First-principles data

Compound & Symmetry & System & lab value & Theory & Remark & Result \\
\hline
MgLa₂Cu₂ & P4/mbm & neutral copper vacancy (V_Cu), 30-atom cell & - & BEEF-vdW & - & density of states within about 0.4 eV of the Fermi level 1.004 states/eV per atom \\
In₂Ge₂O₇ & Fd3̄m & strontium incorporated on the indium sublattice (Sr_In), 1 in 8 & undoped In2Ge2O7 (C2/m): band gap 4.43 eV & HISS & - & computed widest gap near the Fermi level 3.768 eV; computed gap between filled and empty levels 0.000 eV; net spin moment of the cell 1 μB; largest spin moment on one atom 0.229 μB \\
SrCaRuCuO₆ & R3 & - & - & PBEsol+SOC & doubtful: the cell and its end members may not have kept one structure & energy of mixing from Ca2RuCuO6 and Sr2RuCuO6 in the R3 structure 8.550 meV/atom \\
Ti₂CoNi₂Si₄ & P3m1 & - & - & SevenNet-0 (machine-learned potential) & - & lowest optical phonon at the zone centre (negative if imaginary) 57.84 cm⁻¹ \\
24R-SiC & - & lithium incorporated on the silicon sublattice (Li_Si) (site 4 of 8), 12.5% Li & - & r²SCAN & - & lattice constant a 3.074 Å; lattice constant c 63.23 Å; mean distance from the doped site to its 4 nearest neighbours 2.220 Å; change in volume per atom 4.309 % \\
Mg₂NiPdO₆ & R3 & - & - & r²SCAN & - & volume 9.9 Å³ per atom \\
TiCrAs & P6̄2m & (101̄0) face, 11.4 Å film & - & GGA-PBEsol & - & work function 4.23 eV \\
Mg₃YPd₄ & P4/mmm & lutetium incorporated on the yttrium sublattice (Lu_Y), 1 in 4 & - & LAK & - & density of states within about 0.4 eV of the Fermi level 0.381 states/eV per atom \\
BaWO₄ & C2/c & calcium incorporated on the tungsten sublattice (Ca_W), 1 in 4 & - & PBEsol+U & - & net spin moment of the cell 4 μB; largest spin moment on one atom 0.858 μB \\
ordered Cd₀.₈Hg₀.₂S₀.₈Se₀.₂ & Imm2 & (100) face, 8.3 Å film & - & HISS & doubtful: it includes the strain energy of another functional's geometry & surface energy 0.38 J/m² \\
CrMnIrSi & - & (110) thin film, about 8 Å thick, with Nb for the outermost Cr & - & r²SCAN & doubtful & work function 4.54 eV \\
NbSe₂ & P6₃/mmc & vanadium incorporated on the niobium sublattice (site 1 of 2), 1 in 12 & - & rVV10 & - & lattice constant a 3.511 Å; lattice constant c 25.22 Å; mean distance from the doped site to its 6 nearest neighbours 2.566 Å; change in volume per atom -0.254 % \\